First-principles data

Within ωB97M-V/SMD//B3LYP-D4 with 12 explicit outer waters and a learned potential's vibrations, the aqueous conversion of [Pb(C3H4N2)(H2O)3]²⁺ (seesaw, singlet, ligand bound by 1 ring N, protonated at ring N) to [Pb(C3H4N2)(H2O)5]²⁺ (pentagonal pyramidal, singlet, ligand bound by 1 ring N, protonated at ring N) (balanced by liquid water; ligand, in any protonation state: imidazole) (remark: not checked against measurements; unsure by about 10 kJ/mol) is found to have a ΔG°(25 °C) of 28.0 kJ mol⁻¹.
the aqueous conversion of [Pb(HO2)(H2O2)(OH)] (distorted trigonal pyramidal, singlet, ligand bound by 1 O and 1 OH, protonated at O ×2 and coordinated O) to [Pb(HO2)2(H2O)] (trigonal pyramidal, singlet, ligand bound by 2 O, protonated at O ×2) (balanced by liquid water; ligand, in any protonation state: peroxide) was studied in PBE0-D3(BJ)/SMD//B3LYP-D4 with no outer waters (remark: not checked against measurements), where its ΔG°(25 °C) equals 1.2 kJ mol⁻¹.
Within LC-ωPBE-D3(BJ)/SMD//B3LYP-D4 with no outer waters, the aqueous conversion of [Ge(C6H4O7)(OH)2(H2O)]²⁻ (octahedral, singlet, ligand bound by 1 alcohol O and 2 carboxyl O) to [Ge(C6H5O7)(OH)3]²⁻ (octahedral, singlet, ligand bound by 1 alcohol O and 2 carboxyl O, protonated at carboxyl O) (balanced by liquid water; ligand, in any protonation state: citrate) (remark: not checked against measurements) is found to have a ΔG°(25 °C) of -14.1 kJ mol⁻¹.
the aqueous conversion of [Ba(HO2)(H2O)8]⁺ (capped square antiprismatic, singlet, ligand bound by 1 O, protonated at O) to [Ba(HO2)(H2O)6]⁺ (square antiprismatic, singlet, ligand bound by 1 O and 1 OH, protonated at coordinated O) (balanced by liquid water; ligand, in any protonation state: peroxide) was studied in LC-ωPBE-D3(BJ)/SMD//B3LYP-D4 with no outer waters (remark: not checked against measurements), where its ΔG°(25 °C) equals -26.0 kJ mol⁻¹.
Within ωB97M-V/SMD//B3LYP-D4 with 12 explicit outer waters and a learned potential's vibrations, the aqueous conversion of [TeO2(OH)2]²⁻ (seesaw, singlet) to [TeO3]²⁻ (trigonal pyramidal, singlet) (balanced by liquid water) (remark: not checked against measurements; unsure by about 10 kJ/mol) is found to have a ΔG°(25 °C) of 1.0 kJ mol⁻¹.
Within ωB97M-V/SMD//B3LYP-D4 with 12 explicit outer waters and a learned potential's vibrations, the aqueous conversion of [Zn(C2H7NO)(OH)(H2O)]⁺ (tetrahedral, singlet, ligand bound by 1 alcohol OH and 1 amine N, protonated at coordinated alcohol O) to [Zn(C2H7NO)(OH)(H2O)3]⁺ (square pyramidal, singlet, ligand bound by 1 amine N, protonated at alcohol O) (balanced by liquid water; ligand, in any protonation state: ethanolamine) (remark: not checked against measurements; unsure by about 10 kJ/mol) is found to have a ΔG°(25 °C) of 3.0 kJ mol⁻¹.
Within r2SCAN-D4/SMD//B3LYP-D4 with no outer waters, the aqueous conversion of [La(C3H2O4)(H2O)8]⁺ (capped square antiprismatic, singlet, ligand bound by 1 carboxyl O) to [La(C3H2O4)(H2O)6]⁺ (square antiprismatic, singlet, ligand bound by 2 carboxyl O) (balanced by liquid water; ligand, in any protonation state: malonate) (remark: not checked against measurements) is found to have a ΔG°(25 °C) of -3.4 kJ mol⁻¹.
Within ωB97M-V/SMD//B3LYP-D4 with 12 explicit outer waters and a learned potential's vibrations, the aqueous conversion of [Sc(HO2)(H2O)5]²⁺ (pentagonal bipyramidal, singlet, ligand bound by 1 O and 1 OH, protonated at coordinated O) to [Sc(HO2)(H2O)6]²⁺ (dodecahedral, singlet, ligand bound by 1 O and 1 OH, protonated at coordinated O) (balanced by liquid water; ligand, in any protonation state: peroxide) (remark: not checked against measurements; unsure by about 10 kJ/mol) is found to have a ΔG°(25 °C) of 10.0 kJ mol⁻¹.
Within PBE0-D3(BJ)/SMD//B3LYP-D4 with no outer waters, the aqueous conversion of [Mg(C2H4NO2)(H2O)4]⁺ (octahedral, singlet, ligand bound by 1 amine N and 1 carboxyl O) to [Mg(C2H4NO2)(H2O)3]⁺ (trigonal bipyramidal, singlet, ligand bound by 1 amine N and 1 carboxyl O) (balanced by liquid water; ligand, in any protonation state: glycinate) (remark: not checked against measurements) is found to have a ΔG°(25 °C) of 10.9 kJ mol⁻¹.
Within ωB97M-V/SMD//B3LYP-D4 with 12 explicit outer waters and a learned potential's vibrations, the aqueous conversion of [B(C3H3O4)(OH)2(H2O)] (tetrahedral, singlet, ligand bound by 1 carboxyl O, protonated at carboxyl O) to [B(C3H3O4)(OH)2] (trigonal planar, singlet, ligand bound by 1 carboxyl O, protonated at carboxyl O) (balanced by liquid water; ligand, in any protonation state: malonate) (remark: not checked against measurements; unsure by about 10 kJ/mol) is found to have a ΔG°(25 °C) of 15.0 kJ mol⁻¹.
Within r2SCAN-D4/SMD//B3LYP-D4 with no outer waters, the aqueous conversion of [FeF(OH)(H2O)4] (octahedral, quintet) to [FeF(OH)(H2O)2] (tetrahedral, quintet) (balanced by liquid water) (remark: not checked against measurements) is found to have a ΔG°(25 °C) of -0.8 kJ mol⁻¹.
Within r2SCAN-D4/SMD//B3LYP-D4 with no outer waters, the aqueous conversion of [VO(C2HO4)(OH)(H2O)2]⁺ (distorted octahedral, singlet, ligand bound by 2 carboxyl O, protonated at carboxyl O) to [VO2(C2H2O4)(H2O)3]⁺ (octahedral, singlet, ligand bound by 1 carboxyl O, protonated at carboxyl O ×2) (balanced by liquid water; ligand, in any protonation state: oxalate) (remark: not checked against measurements) is found to have a ΔG°(25 °C) of 11.3 kJ mol⁻¹.
the aqueous conversion of [Sn(C2H3N3)(H2O)3]²⁺ (distorted seesaw, singlet, ligand bound by 1 ring N, protonated at ring N) to [Sn(C2H3N3)(H2O)2]²⁺ (trigonal pyramidal, singlet, ligand bound by 1 ring N, protonated at ring N) (balanced by liquid water; ligand, in any protonation state: 1,2,4-triazole) was studied in LC-ωPBE-D3(BJ)/SMD//B3LYP-D4 with no outer waters (remark: not checked against measurements), where its ΔG°(25 °C) equals 10.0 kJ mol⁻¹.
the aqueous conversion of [Hf(C2H3O2)(OH)5]²⁻ (distorted pentagonal bipyramidal, singlet, ligand bound by 2 carboxyl O) to [Hf(C2H3O2)(OH)5(H2O)]²⁻ (pentagonal bipyramidal, singlet, ligand bound by 1 carboxyl O) (balanced by liquid water; ligand, in any protonation state: acetate) was studied in r2SCAN-D4/SMD//B3LYP-D4 with no outer waters (remark: not checked against measurements), where its ΔG°(25 °C) equals 20.8 kJ mol⁻¹.
the aqueous conversion of [TiO(C2H4O2)(H2O)4]²⁺ (distorted octahedral, singlet, ligand bound by 1 carboxyl O, protonated at carboxyl O) to [Ti(C2H4O2)(OH)2(H2O)3]²⁺ (octahedral, singlet, ligand bound by 1 carboxyl O, protonated at carboxyl O) (balanced by liquid water; ligand, in any protonation state: acetate) was studied in LC-ωPBE-D3(BJ)/SMD//B3LYP-D4 with no outer waters (remark: not checked against measurements), where its ΔG°(25 °C) equals 16.2 kJ mol⁻¹.
Within PBE0-D3(BJ)/SMD//B3LYP-D4 with no outer waters, the aqueous conversion of [Zn(C2O4)(H2O)4] (octahedral, singlet, ligand bound by 2 carboxyl O) to [Zn(C2O4)(H2O)3] (trigonal bipyramidal, singlet, ligand bound by 2 carboxyl O) (balanced by liquid water; ligand, in any protonation state: oxalate) (remark: not checked against measurements) is found to have a ΔG°(25 °C) of -2.2 kJ mol⁻¹.
Within LC-ωPBE-D3(BJ)/SMD//B3LYP-D4 with no outer waters, the aqueous conversion of [Ga(C3H2O4)(H2O)4]⁺ (octahedral, singlet, ligand bound by 2 carboxyl O) to [Ga(C3H3O4)(OH)(H2O)4]⁺ (octahedral, singlet, ligand bound by 1 carboxyl O, protonated at carboxyl O) (balanced by liquid water; ligand, in any protonation state: malonate) (remark: not checked against measurements) is found to have a ΔG°(25 °C) of 22.3 kJ mol⁻¹.
the aqueous conversion of [Zn(NO3)(OH)(H2O)3] (distorted octahedral, singlet, ligand bound by 2 O) to [Zn(NO3)(OH)(H2O)2] (tetrahedral, singlet, ligand bound by 1 O) (balanced by liquid water; ligand, in any protonation state: nitrate) was studied in r2SCAN-D4/SMD//B3LYP-D4 with no outer waters (remark: not checked against measurements), where its ΔG°(25 °C) equals -2.2 kJ mol⁻¹.
the aqueous conversion of [Pb(C3H4N2)(OH)(H2O)2]⁺ (seesaw, singlet, ligand bound by 1 ring N, protonated at ring N) to [Pb(C3H3N2)(H2O)3]⁺ (seesaw, singlet, ligand bound by 1 ring N) (balanced by liquid water; ligand, in any protonation state: imidazole) was studied in ωB97M-V/SMD//B3LYP-D4 with no outer waters (remark: not checked against measurements), where its ΔG°(25 °C) equals 18.5 kJ mol⁻¹.
the aqueous conversion of [Ce(C2H3O2)(H2O)7]²⁺ (tricapped trigonal prismatic, doublet, ligand bound by 2 carboxyl O) to [Ce(C2H3O2)(H2O)8]²⁺ (capped square antiprismatic, doublet, ligand bound by 1 carboxyl O) (balanced by liquid water; ligand, in any protonation state: acetate) was studied in ωB97M-V/SMD//B3LYP-D4 with no outer waters (remark: not checked against measurements), where its ΔG°(25 °C) equals 4.5 kJ mol⁻¹.
Within PBE0-D3(BJ)/SMD//B3LYP-D4 with no outer waters, the aqueous conversion of [Y(C2H4NO2)(H2O)6]²⁺ (dodecahedral, singlet, ligand bound by 1 amine N and 1 carboxyl O) to [Y(C2H4NO2)(H2O)7]²⁺ (capped square antiprismatic, singlet, ligand bound by 1 amine N and 1 carboxyl O) (balanced by liquid water; ligand, in any protonation state: glycinate) (remark: not checked against measurements) is found to have a ΔG°(25 °C) of 22.5 kJ mol⁻¹.
the aqueous conversion of [Ni(C2O4)(OH)(H2O)3]⁻ (octahedral, triplet, ligand bound by 2 carboxyl O) to [Ni(C2O4)(OH)(H2O)2]⁻ (square pyramidal, triplet, ligand bound by 2 carboxyl O) (balanced by liquid water; ligand, in any protonation state: oxalate) was studied in PBE0-D3(BJ)/SMD//B3LYP-D4 with no outer waters (remark: not checked against measurements), where its ΔG°(25 °C) equals 8.0 kJ mol⁻¹.
the aqueous conversion of [Hf(OH)(H2O)7]³⁺ (square antiprismatic, singlet) to [Hf(OH)(H2O)6]³⁺ (pentagonal bipyramidal, singlet) (balanced by liquid water) was studied in ωB97M-V/SMD//B3LYP-D4 with 12 explicit outer waters and a learned potential's vibrations (remark: not checked against measurements; unsure by about 10 kJ/mol), where its ΔG°(25 °C) equals 15.0 kJ mol⁻¹.
the aqueous conversion of HP2O7³⁻ (singlet, protonated at phosphoryl O) to HP2O7³⁻ (singlet, closed by a hydrogen bond from an acidic OH to another of its oxygens, protonated at phosphoryl O) (ligand, in any protonation state: pyrophosphate) was studied in PBE0-D3(BJ)/SMD//B3LYP-D4 with no outer waters (remark: not checked against measurements), where its ΔG°(25 °C) equals -18.2 kJ mol⁻¹.